Calculated properties

Calculations on LuMo on amorphous HfO2 with r2SCAN meta-GGA (remark: a learned potential made the glass) yield a work function of the parted electrode of 3.14 eV and a unrelaxed work of separation of 3.66 J/m².
With r2SCAN meta-GGA, we obtain for a-HfSiO4 with an Al metal gate (remark: a learned potential made the glass) a work function of the parted electrode of 4.14 eV and a unrelaxed work of separation of 1.37 J/m².